1. bridgmanite (magnesium metasilicate): rigid-ion Morse (force field) bulk modulus B0 241 GPa; vs lab value: bulk modulus 261 GPa (perovskite, 298 K, isothermal)